Computed values

Compound; Space group; Theory; Computed VBM–CBM gap [eV]
CuAu2Ta; P4mm, #99; HSE; 0.00
CdCu2GeSTe3; Cm, #8; HSE; 0.87